Q: What does r2SCAN+rVV10 give for a parallel bilayer of BN with its upper layer shifted 1/6 of the cell's long diagonal from Ab Ab stacking (at -4% biaxial strain, sites lettered from the bottom, anions in capitals, Ab Bc is at 1/3) (remark: not checked against measurements)?
A: The energy relative to Ab Bc stacking is 13.32 meV per unit cell, the interlayer spacing between the facing atomic planes is 3.406 Å and the electrostatic potential step (vacuum above minus below) is 23.1 mV.